Simulation summary

1. Al2Si2P3Br3 in P31m, sheet, 1 layer: rev-vdW-DF2 cleavage energy 0.25 J m⁻²
2. Bi5SbS3Te6 in Cm, 2D slab, 2L: DFT (LDA) cleavage energy 0.26 J m⁻²
3. Ge2SSe in Pmc21, 2D slab, thickness 1 layer: rev-vdW-DF2 cleavage energy 0.50 J m⁻²
4. SnGeSTe in Pm, 2D slab, 2L: r2SCAN+rVV10 cleavage energy 0.59 J m⁻²
5. Ga2SeS in R3m, 2D slab, 2L: SevenNet-0+D3(BJ) (machine-learned potential) cleavage energy 0.30 J m⁻²
6. Sb6Se4Te5 in C2/m, sheet, 2 layers: MACE-MPA-0+D3(BJ) (machine-learned potential) cleavage energy 0.43 J m⁻²
7. YGaI4 in C2/m, sheet, 2 layers: rVV10 cleavage energy 0.25 J m⁻²
8. rhombohedral arsenic tritelluride, 2D slab, thickness 1 layer: DFT (LDA) cleavage energy 0.35 J m⁻²
9. Hf2ZrS4Te2 in C2/m, 2D slab, thickness 1 layer: HSE06+D3 cleavage energy 0.23 J m⁻²
10. CaSb2O4 in C2/m, 2D slab, thickness 1 layer: r2SCAN+D3(BJ) cleavage energy 0.34 J m⁻²
11. VMn3Te8 in R-3m, 2D slab, 2L: r2SCAN+rVV10 cleavage energy 0.42 J m⁻²
12. WMo2Se6 in Cm, 2D slab, thickness 1 layer: r2SCAN+D3(BJ) cleavage energy 0.44 J m⁻²